Calculated properties

- GeO6Ta2 (Pnma, No. 62): r²SCAN magnetic moment 0.00 μB per atom
- Zn2AlO2N (Cmc21): r²SCAN shear modulus 66 GPa, Young's modulus 175 GPa
- GePN3 (P21): HSE06 calculated band gap 5.54 eV
- Zr3Si (P42/n), (101) surface: r²SCAN work function 3.50 eV